DFT results

PBEsol predicts that Pd3Ni5 (space group R-3m) has an E_form of 0.08 eV/atom.

rMS-RPBEl gives Sb substituting for Al (site 1 of 3) in MnAl6 (space group Cmcm) (1 in 24) (remark: doubtful: it includes the strain energy of another functional's geometry) a substitutional energy of 0.84 eV.

r2SCAN predicts that In(Pb) in PbBrI (space group Pnma) (1 out of 8) has a total spin moment ms of the cell of 1 μB and a max. atomic spin moment ms of 0.322 μB.

r2SCAN+rVV10 predicts that the (100) surface of CuMnBiSe3 (space group P21/m) (15.1 Å film) (remark: not the ground state) has an electron affinity χ of 4.23 eV.

r2SCAN predicts that Sc(Rh) (q = 0) (next to 8 Sc) in Sc4Rh5In (space group P4/mmm) (40-atom cell, chemical potentials of the pure elements) has an E_form of 3.11 eV.

LDA gives the (100) surface of Ag2GeSTe2 (space group Cmc2_1) (6.5 Å thick layer) (remark: doubtful: it includes the strain energy of another functional's geometry) a surface energy of 0.27 J/m2.

HSE06 predicts that Ti(i) (q = 0) in Ti5Pd (space group P4/mmm) (24 atoms/cell) has a near-Fermi-level density of states (DOS, window half-width ≈ 0.4 eV) of 0.699 states/eV per atom.

LDA gives Pb substituting for Mn in L12 MnNi3 (space group Pm-3m) (1 in 8) a near-Fermi-level density of states (DOS, window half-width ≈ 0.4 eV) of 1.281 states/eV per atom, a spin polarization ratio near the Fermi energy of 19.56 %, a total spin moment ms of the cell of 30.93 μB and a max. atomic spin moment ms of 3.077 μB.

PBEsol gives Au(Al) (site 1 of 3) in WAl5 (space group P6_322) (1 out of 30) a near-Fermi-level density of states (DOS, window half-width ≈ 0.4 eV) of 0.290 states/eV per atom.

SCAN gives the (100) surface of Ba2SeTe (space group Pmmn) (11.9 Å film) a VBM depth below vacuum of 4.03 eV.

r2SCAN gives Au(Pt) in Mg2PtPd (space group Cmmm) (dopant: Au, 12.5%) a near-Fermi-level density of states (DOS, window half-width ≈ 0.4 eV) of 0.254 states/eV per atom.

LDA predicts that TiCo2Al (space group Imm2) has a near-Fermi-level density of states (DOS, window half-width ≈ 0.2 eV) of 0.628 states/eV per atom and a ⟨vF⟩ of 2.827 10⁵ m/s.

PET-OMat-S (machine-learned potential) predicts that Pt16BiSb (space group C2/m) has an E_form of -0.05 eV/atom.

r2SCAN predicts that V(P) (q = 0) in ordered Na2AgP0.5Sb0.5 (space group Amm2) (32 atoms/cell) has an average displacement of first-nearest-neighbor atoms away from the defect site of -0.044 Å and a largest displacement magnitude among host-lattice atoms of 0.239 Å.

MACE-MPA-0+D3(BJ) (machine-learned potential) predicts that SbAsO3 (space group P2_1/c) has an E_form of -1.46 eV/atom.

PET-MAD-S 1.6 (machine-learned potential) gives Au(W) in hexagonal tungsten carbide (1 out of 18) a substitutional energy of 5.71 eV.

BEEF-vdW predicts that the (11-20) surface of SrLaPt2As2 (space group P-3m1) (6.4 Å thick layer) (remark: doubtful: it includes the strain energy of another functional's geometry) has a surface energy of 1.02 J/m2.

PET-MAD-S 1.6+D3(BJ) (machine-learned potential) gives V(P) (q = 0) in Ga2PBi (space group I-42d) (32-atom cell, chemical potentials of the pure elements) an E_form of 3.03 eV.

BEEF-vdW predicts that Li(Cu) (4-fold site) in Ba2MgCu3Sb4 (space group C222) (1 out of 9) (remark: doubtful: it includes the strain energy of another functional's geometry) has a substitutional energy of -1.08 eV.

HSEsol predicts that the (010) surface of Mn2ZrWO8 (space group Cmmm) (3.5 Å film) (remark: not the ground state) has a calculated Eg of 2.71 eV.

rVV10 gives the (101) surface of Mg3RhAg2 (space group P4/mmm) (9.1 Å film) a workfunction of 3.94 eV.

HSE06 predicts that V(In) (q = 0) in SrIn2N2 (space group P6_3/mmc) (40-atom cell, chemical potentials of the pure elements) (remark: doubtful: it includes the strain energy of another functional's geometry) has an E_form of 4.64 eV.

r2SCAN+SOC gives ordered Ba1.5Sr0.5Zn4AlSn3 (space group Fmm2) (remark: doubtful: it includes the strain energy of another functional's geometry) an E_form of -0.41 eV/atom.

PBEsol predicts that the (100) surface of ThCrS3 (space group Pnma) (10.6 Å thick layer) (remark: not the ground state) has a near-Fermi-level density of states (DOS, window half-width ≈ 0.2 eV) of 0.466 states/eV per atom, a spin polarization ratio near the Fermi energy of -28.86 % and a max. atomic spin moment ms of 2.922 μB.

SG4 predicts that N(i) (q = 0) in MgHfPtZn (space group F-43m) (32 atoms/cell) has a near-Fermi-level density of states (DOS, window half-width ≈ 0.4 eV) of 0.357 states/eV per atom.

PBEsol predicts that Zr3TiCo4Ni4Zn4 (space group I-42m) has a volume per atom of 13.0 Å^3/atom.

vdW-DF3-opt2 gives the (110) surface of CaMgAgGa (space group F-43m) (7.3 Å film) a workfunction of 3.75 eV.

HSE06 gives RhNi4 (space group I4/mmm) a calculated Eg of 0.00 eV.

r2SCAN predicts that N(O) (site 4 of 4) in Ti3VO8 (space group P2/m) (1 out of 32) has a substitutional energy of 4.01 eV.

PBEsol+D3(BJ) predicts that the (010) surface of ordered Cs0.4Li0.6Br (space group C2/m) (4.3 Å thick layer) (remark: doubtful: it includes the strain energy of another functional's geometry) has a surface energy of 0.26 J/m2.

r2SCAN gives Ti3In (space group Pm-3m) a volume per atom of 17.9 Å^3/atom.

AM05 gives C(Si) (site 6 of 9) in Si (silicon) (space group P2_1/m) (1 out of 36) (remark: doubtful: it includes the strain energy of another functional's geometry) a substitutional energy of 1.62 eV.